Calculated properties

| compound | space group | case | measured | theory | result |
|---|---|---|---|---|---|
| ZnGeN2 | P-6m2 | - | - | PBE+D3(BJ) | unit-cell parameter a 3.254 Å; unit-cell edge length c 5.653 Å; crystal density 5.319 g/cm^3; average nearest-neighbor distance ⟨d_NN⟩ 1.879 Å |
| Ba2Cr2O5 | Pbam | - | - | PBE+U | unit-cell parameter a 5.804 Å; b-axis length 11.41 Å; unit-cell edge length c 3.992 Å |
| WNbS4 | P21/m | at 6 GPa | - | PBE+D3(BJ) | unit-cell parameter a 5.609 Å; b-axis length 3.194 Å; unit-cell edge length c 11.33 Å; crystal density 6.705 g/cm^3; average nearest-neighbor distance ⟨d_NN⟩ 2.415 Å; average of the 8 shortest interatomic distances from the Nb site 2.628 Å |
| SrCaSn2O6 | Fm-3m | at 7.5 GPa | - | DFT (PBEsol) | unit-cell parameter a 7.958 Å; crystal density 6.077 g/cm^3; average nearest-neighbor distance ⟨d_NN⟩ 2.154 Å; shortest center-to-vertex distance in the Sn coordination polyhedron 1.989 Å; longest center-to-vertex distance in the Sn coordination polyhedron 1.989 Å; change in cell volume -4.130 % |
| Rh3Ni2B4 | P63/mmc | - | - | DFT (PBE) | unit-cell parameter a 3.332 Å; unit-cell edge length c 18.96 Å |
| CsRbFe2F8 | P4/nmm | - | - | PBE+U | unit-cell parameter a 7.864 Å; unit-cell edge length c 6.484 Å |
| CdZnSSe | P3m1 | - | - | DFT (PBE) | unit-cell parameter a 4.107 Å; unit-cell edge length c 13.58 Å; crystal density 4.835 g/cm^3; average nearest-neighbor distance ⟨d_NN⟩ 2.465 Å |
| G-phase Hf6Co16Ge7 | - | - | a = 11.566 Å (Mg6Cu16Si7 type) | DFT (PBE) | unit-cell parameter a 11.51 Å |